DFT results

Task: estimate the r2SCAN+rVV10 result for the reaction [C6H6N]* + Hf(NMe2)4 → NMe2* + [C6H6N]Hf(NMe2)3 (Hf(NMe2)4 = tetrakis(dimethylamido)hafnium) at a full inhibitor layer of aniline (bound by aniline → C6H6N* + ½ H2; 3.9 per nm²) on clean Cu(100) (1.01 nm² cell) (remark: a surface atom is drawn up, over an unknown barrier; an inhibitor lifts off the surface, over an unknown barrier; an unconfirmed saddle).
Answer: partial charge of the reacting Cu atom at the transition state from Bader analysis 0.57 e and partial charge of the reacting Hf atom at the transition state from Bader analysis 2.37 e

Task: estimate the rev-vdW-DF2//r2SCAN+rVV10 result for the reaction Hf(NMe2)4 → C8H23HfN4* + H* (by C-H scission; Hf(NMe2)4 = tetrakis(dimethylamido)hafnium) at a full inhibitor layer of pinacolborane (bound by HBpin → BC6H12O2* + ½ H2; 2.7 per nm²) on clean W(110) (1.48 nm² cell) (remark: not checked against measurements; a product has no bond to the surface, and might desorb).
Answer: ΔE$_{r}$ for forming the adsorbed products from the non-interacting reactants 0.27 eV